We ran r2SCAN-D4/SMD//B3LYP-D4 on the aqueous-phase F⁻ attack that cleaves the Si–N bond of the SiN_x model cluster SiF3-NHSiH3 (explicit solvation by 6 further H2O, 1 mol dm⁻³ etchant, by an associative mechanism) (remark: this method missed its lab check) and found that its ΔG(INT3, adduct) vs. separated reactants at 25 °C is -19.7 kJ/mol, its Gibbs free energy change from the separated reactants to the fourth intermediate (an adduct) at 25 °C is -63.7 kJ/mol, its relative Gibbs energy of transition state 5 (Si–N scission, 25 °C, separated reactants = 0) is -45.3 kJ/mol and its ΔG of the product complex vs. separated reactants (25 °C) is -57.0 kJ/mol.